Simulation summary

DFT-r2SCAN predicts that an ordinary Si-Si bond in the interfacial region of SiO2 on relaxed Si0.25Ge0.75(001) (0.7 Å into the Si0.25Ge0.75 from interface 2, total charge 0, reaction: Si-Si + HF → Si-F + H-Si) (remark: one path at one site in one model; an end point may not be fully relaxed; not checked against measurements) has an energy of the initial state relative to the neutral site alone and HF in the gas of -0.15 eV, an energy of the transition state relative to the neutral site alone and HF in the gas of 1.50 eV and an energy of the final state relative to the neutral site alone and HF in the gas of -0.26 eV.